- KBiFe2O5 (space group Cmc21): HSE06+D3 magnetic moment per atom 0.00 μ_B/atom
- η-Mn3N2 (space group I4/mmm): r2SCAN magnetic moment per atom 0.00 μ_B/atom
- Gd4C2H2Se (space group R-3m): r2SCAN magnetic moment per atom 0.00 μ_B/atom
- CaSn3 (space group Pm-3m): r2SCAN magnetic moment per atom 0.00 μ_B/atom
- Ba2PdMoO6 (space group Fm-3m): r2SCAN+U magnetic moment per atom 0.00 μ_B/atom
- Na3GaTeO6 (space group C2): r2SCAN magnetic moment per atom 0.00 μ_B/atom
- Rb2KTlTe4 (space group P-6m2): r2SCAN+rVV10 magnetic moment per atom 0.00 μ_B/atom
- KSbB2O6 (space group Cc): HSE06 magnetic moment per atom 0.00 μ_B/atom
- Sr2ThHfO6 (space group R3): PBE0 magnetic moment per atom 0.00 μ_B/atom
- Sr2BiAlO6 (space group R-3): r2SCAN magnetic moment per atom 0.00 μ_B/atom
- K3YIr2O9 (space group P-3m1): HSE06 magnetic moment per atom 0.00 μ_B/atom
- TiV2Ge2 (space group P4/mbm): r2SCAN magnetic moment per atom 0.00 μ_B/atom